Calculated properties

| Formula | Symmetry | Theory | Result |
|---|---|---|---|
| Sr3ScHf2As6 | C2/m | r2SCAN+rVV10 | ρλ along the worst axis 70.4 ×10⁻¹⁶ Ω m² |
| Co$_{6}$SrS$_{8}$ | R-3 | DFT-r2SCAN | average Bader charge of Sr 1.56 e; average Bader charge of Co 0.71 e; average Bader charge of S -0.73 e |
| V3Mn3Si2 | R32 | DFT-r2SCAN | σ$_{abs}$/V for a small spherical nanoparticle in water at λ = 400–700 nm 9.6 μm²/μm³; σ$_{abs}$/V for a small spherical nanoparticle in water at λ = 700–1350 nm 3.6 μm²/μm³ |
| rhombohedral CaNbN2 | R-3m | DFT-r2SCAN | nearest-neighbour Nb–N distance 2.18 Å; nearest-neighbour Ca–N distance 2.42 Å |
| Nd$_{2}$O$_{2}$(CN$_{2}$) (neodymium oxycyanamide) | P-3m1 | DFT-r2SCAN | occupation n_5d per Nd atom 1.2; mean energy of the filled neodymium 5d states measured from the valence band edge -2.57 eV; occupation n_2p per C atom 1.9; mean energy of the filled carbon 2p states measured from the valence band edge -4.44 eV; occupation n_2p per O atom 4.8; mean energy of the filled oxygen 2p states measured from the valence band edge -1.87 eV |
| AgPd$_{3}$B | Pm-3m | DFT-r2SCAN | modulus of elasticity in shear 57.1 GPa; Young's modulus 153 GPa; Poisson ratio 0.34; ρ 10.1 g/cm³; modulus of hydrostatic compression 162 GPa; universal anisotropy factor A$_{U}$ 1.0 |
| ZrInAgTe$_{3}$ | P2$_{1}$/m | r2SCAN shifted to the HSE06 gap + spin-orbit coupling | RI (long-wavelength limit) 4.58; ε$_{∞}$ 21.0; 589 nm refractive index 3.85; birefringence Δn at long wavelengths 0.948; birefringence value (Δn) at λ = 589 nm 0.219; absorption threshold for vertical transitions at α = 1 μm⁻¹ 0.32 eV |
| FeTiP | P2$_{1}$/m | DFT-r2SCAN | avg. Bader vol. (Ti) 9.4 Å^3; avg. Bader vol. (Fe) 11.4 Å^3; avg. Bader vol. (P) 16.8 Å^3 |
| Sr2Zn4Sn3Ge | P-4m2 | DFT-r2SCAN | occupation n_3d per Zn atom 10; E$_{F}$-referenced center of mass of the occupied Zn 3d partial DOS -7.77 eV; occupation n_5s per Sn atom 1.7; E$_{F}$-referenced center of mass of the occupied Sn 5s partial DOS -7.68 eV; occupation n_5p per Sn atom 3.9; E$_{F}$-referenced center of mass of the occupied Sn 5p partial DOS -2.71 eV |
| In$_{3}$Pd | Pnma | DFT-r2SCAN | Pd 4d projected DOS at the Fermi level (states/eV per Pd atom) 0.17; In 5s projected DOS at the Fermi level (states/eV per In atom) 0.11; In 5p projected DOS at the Fermi level (states/eV per In atom) 0.22 |
| SrRuO$_{3}$ (monostrontium ruthenate) | C2/m | DFT-r2SCAN | hole effective mass along the b axis 0.81 m_e; c-axis hole effective mass 11 m_e |
| Y3IrPtAgIn3 | P-6 | DFT-r2SCAN | unscreened Drude ħω_p 3.75 eV; minimum unscreened plasma energy over polarizations 2.86 eV; fraction of incident sunlight absorbed by an opaque specimen 43 %; luminous transmittance of a 10 nm thick film 24 %; average interband contribution to Im(ε) in the 800–2500 nm range 27 |
| ScAm2NbO7 | Imma | r2SCAN shifted to the HSE06 gap | refractive index along the a axis at 589 nm 2.37; real part of the refractive index for E ∥ b at 589 nm 2.24; n$_{c}$(589 nm) 2.31 |
| ordered Ge$_{0.4375}$Si$_{0.5625}$ | P1 | r2SCAN + spin-orbit coupling | SO split-off energy 0.16 eV; spin-orbit-induced spin splitting in the valence band 0.00 meV; CB spin splitting 1 meV |
| RhTiSc | P4/nmm | DFT-r2SCAN | avg. Bader vol. (Sc) 14.0 Å^3; avg. Bader vol. (Ti) 12.4 Å^3; avg. Bader vol. (Rh) 24.1 Å^3 |
| SnAg$_{2}$TeSe$_{2}$ | Cmc2$_{1}$ | r2SCAN+rVV10 | modulus of elasticity in shear 10.9 GPa; Young's modulus 30.3 GPa; Poisson ratio 0.39; ρ 5.88 g/cm³; modulus of hydrostatic compression 47.0 GPa; universal anisotropy factor A$_{U}$ 0.31 |